Simulation summary

1. Mn3FeZn2Al2 (space group Fmmm): r2SCAN-L (remark: doubtful: it includes the strain energy of another functional's geometry) excess enthalpy over a mechanical mixture of P4/mmm Fe2ZnAl and P4/mmm Mn2ZnAl -9.650 meV/atom